Calculated properties

P21/c HfO₂ with 12.5% of the cations replaced by Eu, charge-balanced by O vacancies at 3.12% site concentration, 0 GPa, Hf₂₈Eu₄O₆₂ quasirandom supercell, single configuration by HSE06 on r²SCAN+rVV10 geometries (remark: not checked against measurements; 4f levels left out) → highest occupied level relative to that of the polar Pca2_1 phase, aligned at the anions -0.01 eV, CBM relative to the polar Pca21 phase's CBM, anion-aligned -0.05 eV
tetragonal (P42/nmc) Hf0.5Zr0.5O2 with Y on 3.12% of the cation sites and H on 1.56% of the anion sites, stress-free, one quasi-random Zr16Hf15YO63H cell by HSE06 on r²SCAN+rVV10 geometries (remark: not checked against measurements) → highest occupied level relative to that of the polar Pca2_1 phase, aligned at the anions 0.05 eV, CBM relative to the polar Pca21 phase's CBM, anion-aligned 0.09 eV
HfO₂, tetragonal, S.G. P42/nmc, cation sites 3.12% Ba and 6.25% Ta, 0 GPa, Hf₂₉Ta₂BaO₆₄ quasirandom supercell, single configuration by HSE06 on r²SCAN+rVV10 geometries (remark: not checked against measurements; the tetragonal cell is distorted, and is tetragonal only on average) → highest occupied level relative to that of the polar Pca2_1 phase, aligned at the anions -0.34 eV, CBM relative to the polar Pca21 phase's CBM, anion-aligned 0.09 eV
monoclinic (P21/c) ZrO2 with Ba on 6.25% of the cation sites and Ta on 12.5% of the cation sites, stress-free, one quasi-random Zr26Ta4Ba2O64 cell by HSE06 on r²SCAN+rVV10 geometries (remark: not checked against measurements) → highest occupied level relative to that of the polar Pca2_1 phase, aligned at the anions -0.16 eV, CBM relative to the polar Pca21 phase's CBM, anion-aligned -0.03 eV